The initial uptake of BCl3 with no inhibitor on Si(100) (bare, buckled dimers, p(2×2)) vs. SiO2 (amorphous, 4.1 OH nm⁻²) (p_precursor = 10 Pa) was studied in transition-state theory on r2SCAN+rVV10 (no better than guessing on published processes) (remark: this method missed its lab check on sticking probabilities; first steps on ideal surfaces, not a film's selectivity; one patch of a glass that a learned potential made; the slab has a lower form; this approach missed its lab check on selectivity; uptake on bare Si may be too high), where its log10 of the ratio of the uptake rate on bare Si to that on SiO2 at 400 °C equals 0.4.